Q: What does PBEsol give for a neutral In vacancy (site 3 of 3) in KIn5S8 (space group C2/m) (28-atom cell) (remark: doubtful: the cell, or its vacuum, may be too small for this result)?
A: The avg. 1NN radial relaxation around the defect (+ outward, − inward) is 0.270 Å and the displacement d_max of the most displaced host atom is 1.119 Å.

Q: What does r2SCAN give for a neutral Hg vacancy defect (Vac_Hg) in tetragonal Cr2 Hg1 O4 (space group #141) (28 atoms/cell)?
A: The avg. 1NN radial relaxation around the defect (+ outward, − inward) is 0.022 Å and the displacement d_max of the most displaced host atom is 0.087 Å.

Q: What does r2SCAN give for a neutral Ca vacancy defect (Vac_Ca) in orthorhombic Ca1 Cd1 Pd1 (space group #62) (24 atoms/cell)?
A: The avg. 1NN radial relaxation around the defect (+ outward, − inward) is -0.020 Å and the displacement d_max of the most displaced host atom is 0.110 Å.

Q: What does r2SCAN give for a neutral Cu vacancy defect (Vac_Cu) (site 1 of 2) in tetragonal Cu2 Ni1 Pt1 (space group #119) (32 atoms/cell)?
A: The avg. 1NN radial relaxation around the defect (+ outward, − inward) is -0.030 Å and the displacement d_max of the most displaced host atom is 0.062 Å.

Task: estimate the r2SCAN result for a neutral Se vacancy defect (Vac_Se) (site 3 of 4) in trigonal Mg1 Pb2 Se3 (space group #164) (48 atoms/cell).
Answer: avg. 1NN radial relaxation around the defect (+ outward, − inward) -0.117 Å and displacement d_max of the most displaced host atom 0.117 Å

Q: What does r2SCAN give for a neutral S antisite on the Sn site (S_Sn) in monoclinic Ni3 S2 Se2 Sn1 (space group #5) (32 atoms/cell)?
A: The avg. 1NN radial relaxation around the defect (+ outward, − inward) is 0.084 Å and the displacement d_max of the most displaced host atom is 0.288 Å.

Task: estimate the r2SCAN result for a neutral Fe vacancy defect (Vac_Fe) in trigonal Fe1 Ni2 (space group #164) (27 atoms/cell).
Answer: avg. 1NN radial relaxation around the defect (+ outward, − inward) -0.034 Å and displacement d_max of the most displaced host atom 0.061 Å

Task: estimate the r2SCAN result for a neutral Sn vacancy (site 1 of 3) in Ba2Pd3AuSn4 (space group P-4m2) (30-atom cell).
Answer: avg. 1NN radial relaxation around the defect (+ outward, − inward) 0.113 Å and displacement d_max of the most displaced host atom 0.192 Å